We ran HSE06+D3(BJ) on V₃S₂ (I4/mmm, no. 139) (remark: doubtful: it relaxed to a cell whose proportions differ from the given one's by over 8%) and found that its theoretical bandgap energy is 0.00 eV.
When Zr₂VGa₃ (R-3m, no. 166) is calculated with DFT-PBEsol, the theoretical bandgap energy is 0.00 eV.
When RuIn₃ (P4₂/mnm, no. 136) (biaxially strained by -1% in the (110) plane) is calculated with HSE03, the theoretical bandgap energy is 0.39 eV.
When ScZrN (P-6m2, no. 187) (biaxially strained by +1.5% in the (11-20) plane) is calculated with HSEsol, the theoretical bandgap energy is 0.00 eV.
When CuNiGe₃O₈ (Cm, no. 8) (biaxially strained by -2.25% in the (100) plane) is calculated with HISS, the theoretical bandgap energy is 4.72 eV.
When ZnCd2Al2S6 (P1) (on the lattice of ZnCd2Al2Se6) is calculated with DFT-HSE06, the theoretical bandgap energy is 2.75 eV.
We ran DFT-HSE06 on TiRuRhGe (F-43m) and found that its theoretical bandgap energy is 0.00 eV.
We ran DD-r2SCANH on ScAlN₂ (P4/mmm, no. 123) ((001) in-plane biaxial strain of +1.6%, no out-of-plane cell relaxation) and found that its theoretical bandgap energy is 1.91 eV.
We ran DFT-HSE06 on SrCaS4 (P2/c) and found that its theoretical bandgap energy is 2.66 eV.
In experiments on Bi2Te2Se (R-3m), the band gap is 0.3 eV (n-type). When tetradymite-type Bi₂Te₂Se ([1-100] axis strained by +3%, remaining dimensions unchanged) is calculated with PBE0, the theoretical bandgap energy is 1.13 eV.
When CsAu₃Se₂ (P-3m1, no. 164) is calculated with DFT-PBEsol (remark: doubtful: two programs disagree under PBEsol), the theoretical bandgap energy is 1.50 eV.
We ran DFT-HSE06 on Na₂BaSrAs₂ (P-4m2, no. 115) and found that its theoretical bandgap energy is 1.49 eV.
When KNaTl₂Cl₄ (P2/m, no. 10) (in the KNaTl₂Br₄ lattice) is calculated with DFT-HSE06, the theoretical bandgap energy is 4.49 eV.
When Ga₂MoWO₈F₂ (P-4m2, no. 115) ([100] axis strained uniaxially by +0.8%) is calculated with DSH, the theoretical bandgap energy is 6.67 eV.
When AgAlC₄N₄ (P-43m, no. 215) is calculated with WC, the theoretical bandgap energy is 3.82 eV.
When Sc₃GaN₄ (Cmmm, no. 65) (biaxially strained by -1% in the (010) plane) is calculated with N12-SX, the theoretical bandgap energy is 1.57 eV.
When VN₂S₆ (R3, no. 146) (biaxially strained by +0.75% in the (0001) plane) is calculated with HISS, the theoretical bandgap energy is 0.00 eV.
We ran PBEsol0 on In₅GaP₅As (P3m1, no. 156) (biaxially strained by -1% in the (11-20) plane) and found that its theoretical bandgap energy is 1.53 eV.
When MgZr₂Au₃ (P4/mmm, no. 123) is calculated with DFT-HSE06, the theoretical bandgap energy is 0.00 eV.
We ran HSE12s on TaWNb₄ (Cmmm, no. 65) and found that its theoretical bandgap energy is 0.00 eV.
We ran DFT-PBEsol on AgSrCO₃F (P-6m2, no. 187) (in the KSrCO₃F lattice) and found that its theoretical bandgap energy is 1.52 eV.
In the lab, unstrained HgTe (F-43m) shows a band gap of 0.0 eV (300 K). When zinc-blende HgTe (biaxially strained by +0.5% in the (110) plane) is calculated with DFT-HSE06, the theoretical bandgap energy is 0.00 eV.
When Ti2RhCuAl2 (P-6m2) is calculated with DFT-HSE06, the theoretical bandgap energy is 0.00 eV.
We ran HSE03 on SrMgIn₂Zn₂ (P-3m1, no. 164) (in the SrMgAg₂Zn₂ lattice) and found that its theoretical bandgap energy is 0.00 eV.
When GaAl₃AsSb₃ (R3m, no. 160) ([1-100] axis strained uniaxially by +1.5%) is calculated with AM05 (remark: doubtful: the gap is so narrow that the bands may be crossed or inverted), the theoretical bandgap energy is 0.12 eV.
We ran DFT-HSE06 on Ti₄InSiC₂ (P-6m2, no. 187) and found that its theoretical bandgap energy is 0.00 eV.
When BaRh₂GeAs (I4mm, no. 107) is calculated with HISS+SOC, the theoretical bandgap energy is 0.00 eV.
We ran DFT-HSE06 on AlGaP₂O₈ (Cm, no. 8) and found that its theoretical bandgap energy is 5.68 eV.
When NaAg₂BiBrCl₅ (P1, no. 1) is calculated with DFT-PBEsol, the theoretical bandgap energy is 2.40 eV.
We ran DFT-PBEsol on Mg₂ZnC₃N₆ (C2/m, no. 12) (8 GPa) and found that its theoretical bandgap energy is 2.95 eV.
When Sr₂Ir₂Zn₃Cd (Pm, no. 6) is calculated with DFT-HSE06, the theoretical bandgap energy is 0.00 eV.
We ran N12 on AlSbSe₃ (C2/m, no. 12) (in the AlAsSe₃ lattice) and found that its theoretical bandgap energy is 0.76 eV.